crystal & system & theory & remark & isotropic ²⁷Al HFCC [MHz] & ²⁷Al dipolar hyperfine coupling b (A_∥ = a_iso + 2b) [MHz] \\
\hline
w-AlN & scandium–titanium defect pair (Sc_Al–Ti_Al), charge 0, spin 1/2, about Cs symmetry, nucleus: Al with 4 N at 1.85 to 1.90 Å, 3.19 Å from the atom with the most spin, mean of 2 alike & HSE06 hybrid DFT & the isotropic part lacks core polarization & 3.17 & 0.67 \\